Calculated properties

At the DFT-PBEsol level, a dilute N solute in C2Nb2Ti in C2/c, monoclinic shows an enthalpy of solution of N substituting for C of -2.98 eV, an enthalpy of solution of N substituting for C at the solubility limit of 0.58 eV and a misfit volume of substitutional nitrogen on the carbon sublattice of -2.2 Å^3.

At the DFT-r2SCAN level, a dilute N solute in C3Si2Ti5 in R-3m, rhombohedral shows an enthalpy of solution of N substituting for C of -2.91 eV, an enthalpy of solution of N substituting for C at the solubility limit of 0.10 eV and a misfit volume of substitutional nitrogen on the carbon sublattice of -2.2 Å^3.

At the DFT-r2SCAN level, a dilute N solute in C6NbZr5 in C2/m, monoclinic shows an enthalpy of solution of N substituting for C of -2.74 eV, an enthalpy of solution of N substituting for C at the solubility limit of 0.15 eV and a misfit volume of substitutional nitrogen on the carbon sublattice of -1.5 Å^3.

According to DFT-r2SCAN, a dilute N solute in C2Nb5 in C2/c, monoclinic has an enthalpy of solution of N substituting for C of -3.50 eV, an enthalpy of solution of N substituting for C at the solubility limit of -0.34 eV and a misfit volume of substitutional nitrogen on the carbon sublattice of -1.7 Å^3.

At the DFT-PBEsol level, a dilute N solute in AlC2Nb4 in Cmcm, orthorhombic shows an enthalpy of solution of N substituting for C of -2.47 eV, an enthalpy of solution of N substituting for C at the solubility limit of 0.35 eV and a misfit volume of substitutional nitrogen on the carbon sublattice of -1.2 Å^3.

According to DFT-r2SCAN, a dilute N solute in Al3C4Zr2 in P63/mmc, hexagonal has an enthalpy of solution of N substituting for C of -2.37 eV, an enthalpy of solution of N substituting for C at the solubility limit of 0.75 eV and a misfit volume of substitutional nitrogen on the carbon sublattice of -2.1 Å^3.